Calculated properties

S2Sb2Te (space group #139) by PBEsol -> a-axis lattice constant 4.461 Å, length of lattice vector c 12.36 Å, D_calc 5.879 g/cm³, avg. NN distance r_NN 2.831 Å, shortest Sb nearest-neighbour distance 2.647 Å, longest Sb–neighbour distance in the first coordination sphere 2.647 Å
Bi (elemental bismuth) (space group #129), at 2 GPa by PBEsol -> density of electronic states g(E) within roughly 0.2 eV on either side of the Fermi level 0.541 states/eV per atom
O6ScY3 (space group #146) by PBEsol -> heat of formation -3.6 eV atom⁻¹
ZrCoBi (space group F-43m) by GW (G0W0 from PBE) -> calculated VBM–CBM gap 1.2 eV